Computed values

When Cr_i in Al1 As1 is calculated with DD-RSH-CAM, the shortest Cr–As separation, defect charge +2 is 2.49 angstrom and the shortest Cr–As separation, defect charge +1 is 2.55 angstrom.